DFT results

crystal	system	functional	remark	result
silicon vacancy (V_Si) in the vicinity of the Si(001)-Al2O3 interface	1.8 Å into the Si from interface 2, the lower (001) face of Si against Al2O3, at a site bonded to 4 Si	r²SCAN	one site in one model; one charge is only metastable; the defect moves or rebonds away from this site; includes a wider rearrangement of the stack; the same calculation in HSE06 missed its lab check	Fermi energy relative to the Si VBM at which charge states +1 and 0 are equally stable -1.08 eV
nitrogen substituting for silicon with added hydrogen close to the interface between Si3N4 and Si(001)	4.3 angstroms inside the silicon from interface 1	HISS	one site in one model; a metastable level in HSE06; the passivant doesn't stay bonded at the defect; the same calculation in HSE06 missed its lab check	Fermi energy relative to the Si VBM at which charge states +1 and 0 are equally stable 0.27 eV
interstitial Si near the interface of Si4O5N2 on Si(001)	1.6 Å into the Si from interface 1, bonded to 1 N + 1 O + 1 Si at charge +2, bonded to 2 Si at charge -1	TASK	one site in one model; one charge is only metastable; the defect moves or rebonds away from this site; the same calculation in HSE06 missed its lab check	Fermi energy relative to the Si VBM at which charge states +1 and 0 are equally stable -1.22 eV
substitutional C on the Si sublattice with added H, close to the interface of SiO2 on Si(001) (model 3)	3.6 angstroms inside the silicon from interface 1	TASK	one site in one model; the same calculation in HSE06 missed its lab check	Fermi energy relative to the Si VBM at which charge states 0 and -1 are equally stable 0.66 eV
Si vacancy near the interface in a HfO2/SiO2/Si(110) stack	0.6 Å into the Si from interface 4, the lower (110) face of Si against SiO2, at a site bonded to 1 O + 3 Si	HISS	one site in one model; one charge is only metastable; the defect moves or rebonds away from this site; includes a wider rearrangement of the stack; not converged with the cell's size; the same calculation in HSE06 missed its lab check	Fermi energy relative to the Si VBM at which charge states +1 and 0 are equally stable -0.15 eV; Fermi energy relative to the Si VBM at which charge states 0 and -2 are equally stable 1.86 eV; Fermi energy relative to the Si VBM at which charge states -1 and -2 are equally stable 1.55 eV
interstitial O near the interfaces of Hf0.5Zr0.5O2 on an interfacial SiO2 layer on Si(001)	0.3 Å into the amorphous Hf0.5Zr0.5O2 from interface 2, the first interface of SiO2 with Hf0.5Zr0.5O2, bonded to 1 Hf + 1 O + 1 Zr at charge 0, bonded to 1 Si + 1 Zr at charge -2	HISS	one site in one model; one charge is only metastable; the defect moves or rebonds away from this site; the same calculation in HSE06 missed its lab check	Fermi energy relative to the Si VBM at which charge states 0 and -2 are equally stable -0.76 eV
Si vacancy with added 2 H near the interface of Si2N2O on Si(001)	3.5 angstroms inside the silicon from interface 1	TASK	one site in one model; includes a wider rearrangement of the stack; an unsure charge correction; a broken-symmetry spin state; the same calculation in HSE06 missed its lab check	Fermi energy relative to the Si VBM at which charge states +1 and 0 are equally stable 0.67 eV
interstitial O near the interfaces of ZrO2 on an interfacial SiO2 layer on Si(001)	2.4 Å into the amorphous SiO2 from interface 3, the second interface of SiO2 with ZrO2, bonded to 2 Si at charge 0, bonded to 2 Si at charge -2	HISS	one site in one model; a metastable level in HSE06; the defect moves or rebonds away from this site; not converged with the cell's size; the same calculation in HSE06 missed its lab check	Fermi energy relative to the Si VBM at which charge states 0 and -1 are equally stable 0.03 eV
interstitial hydrogen near the HfO2/Si(001) heterointerface	interface 2, HfO2 against the lower (001) face of Si, 7.9 Å into the Si, bonded to 2 Si when charged +1, to 1 Si when charged -1	r²SCAN	one site in one model; a metastable level in HSE06; the same calculation in HSE06 missed its lab check	Fermi energy relative to the Si VBM at which charge states +1 and 0 are equally stable 0.54 eV